| compound | space group | method | bulk modulus K [GPa] |
|---|---|---|---|
| AlCuTi$_{4}$ | P4/mmm | MACE-MPA-0 (machine-learned potential) | 127 |
| Pt2Fr2Br3Cl3 | R-3m, rhombohedral | PET-MAD-S 1.6 (machine-learned potential) | 54 |
| Co$_{5}$Cu | C2/m | SevenNet-l3i5 (machine-learned potential) | 177 |
| Ti$_{6}$C | P$\bar{3}$1m | r²SCAN | 131 |
| Pt$_{5}$Mo$_{3}$ | P4/mmm | GGA-PBEsol | 290 |
| Al$_{2}$La$_{4}$O | I4/mmm | GGA-PBEsol | 56 |
| CoCa$_{4}$Se$_{5}$ | R$\bar{3}$m | MACE-MPA-0 (machine-learned potential) | 47 |
| AuK$_{3}$Cs$_{2}$O$_{2}$Te | P$\bar{4}$m2 | SevenNet-0 (machine-learned potential) | 17 |